Ti₂CS₂ (I4/mmm, tetragonal) (+1% biaxial strain in the (001) plane) was studied in PBE+D3(BJ), where its V/N equals 16.7 Å^3/atom.
In2TeSe (R3m) was studied in DFT (LDA), where its V/N equals 31.2 Å^3/atom.
Within rev-vdW-DF2, SbNiO₃ (P4mm, tetragonal) is found to have a V/N of 11.3 Å^3/atom.
the Pt-In compound Pt₂In (P6₃/mmc, hexagonal) (at 20 GPa) was studied in DFT-PBEsol, where its V/N equals 15.3 Å^3/atom.